Calculated properties

compound & space group & system & functional & remark & relaxation energy (charge +3, from the geometry of charge +2) [eV] & Huang Rhys factor (charge +3, from the geometry of charge +2) & effective phonon energy (charge +3, along the +3/+2 configuration coordinate) [meV] & relaxation energy (charge +2, from the geometry of charge +3) [eV] & Huang Rhys factor (charge +2, from the geometry of charge +3) & effective phonon energy (charge +2, along the +3/+2 configuration coordinate) [meV] \\
\hline
4H-SiC & P63mc & N on C's site next to a vacancy of C, on the hexagonal site of C and the quasi-cubic site of C, net spin 0 μB at charge +3 and 1 μB at charge +2, in a metastable form at charge +2 & HSE06 & the pair isn't bound at some charges; such values missed their lab check & 0.63 & 15 & 39 & 0.57 & 13 & 39 \\